Computed values

* Ba3YMg4 (space group P4/mmm): r²SCAN wavelength (dip in reflectance) 630 nm, reflectance (dip in reflectance) 47 %
* RbCu2(SO4)2(OH)·H2O (space group Cm): r²SCAN magnetic moment 0.0 μB/atom
* Co4AgAl5 (space group P4/mmm): r²SCAN elastic constant (C11) 285 GPa, elastic constant (C12) 94.5 GPa, elastic constant (C13) 110 GPa, elastic constant (C33) 214 GPa, elastic constant (C44) 110 GPa, elastic constant (C66) 125 GPa
* C13H17N3OS (space group P-1): r2SCAN+rVV10 nearest neighbours (C–H) 1.08 Å, nearest neighbours (C–N) 1.32 Å, nearest neighbours (C–O) 1.42 Å, nearest neighbours (C–S) 1.74 Å
* ordered BaTe0.5Se0.5 (space group Pmmn): r2SCAN+rVV10 hole mass (along b) 0.56 m_e, hole mass (along a) 0.67 m_e, hole mass (along c) 1.1 m_e
* Rh4BiSb12 (space group Im-3): r²SCAN (remark: metallic, and in good metals electrons carry most of the heat) bulk over shear modulus 1.88, longitudinal sound speed 4.43 km/s, transverse sound speed 2.47 km/s, mean sound speed 2.75 km/s, Debye temperature 283 K, minimum lattice thermal conductivity 0.62 W/(m K)
* ScTa4S8 (space group P6_3/mmc): r²SCAN colour CIELAB (L*) 64, colour CIELAB (a*) 5, colour CIELAB (b*) 0.00, colour CIELAB (C*) 5
* Sn4Bi (space group R-3m): r2SCAN+rVV10 interband ε2 (3 eV) 10, interband ε2 (5 eV) 1.3
* RbScVCl6 (space group P-31c): r2SCAN+U+rVV10 electron mass (in the ab plane) 21 m_e
* KBa2AcF8 (space group I-4m2): r²SCAN distance to the next valence band 0.00 eV
* Rb2Te2O7 (space group Pbam): r2SCAN shifted to the HSE06 gap refractive index at 589 nm (along a) 1.88, refractive index at 589 nm (along b) 1.88, refractive index at 589 nm (along c) 1.86
* ErCo6Ge6 (space group P6/mmm): r²SCAN electrons per atom (filled shells, Er 5d) 2.5, band centre from the Fermi level (filled shells, Er 5d) -4.00 eV, electrons per atom (filled shells, Co 3d) 8.0, band centre from the Fermi level (filled shells, Co 3d) -1.94 eV, electrons per atom (filled shells, Ge 4s) 1.4, band centre from the Fermi level (filled shells, Ge 4s) -9.35 eV
* Fr4VS4 (space group P4_2/nmc): r2SCAN+SOC orbital moments (spins along c, V) -0.007 μB, orbital moments (spins along a, V) -0.028 μB
* YCuOS (space group Pmmn): r²SCAN mean Bader charge (Y) 2.16 e, mean Bader charge (Cu) 0.51 e, mean Bader charge (O) -1.45 e, mean Bader charge (S) -1.21 e
* Fe2CoPdPt4 (space group P4mm): r²SCAN formation energy -0.2 eV/atom
* Sc4Ni3Cu (space group P4/mmm): r²SCAN plasma frequency 5.35 eV, rms Fermi velocity 5.35 ×10⁵ m/s, resistivity times mean free path 9.51 ×10⁻¹⁶ Ω m², lowest plasma frequency 3.77 eV, highest plasma frequency 5.98 eV, resistivity times mean free path along best axis 7.80 ×10⁻¹⁶ Ω m²